{"compound": "ThCr2Si2-type BaRu2As2(1 0 1) slab", "system": "11.9 Å thick layer", "method": "PBEsol", "density of electronic states g(E) within roughly 0.2 eV on either side of the Fermi level [states/eV per atom]": 0.666}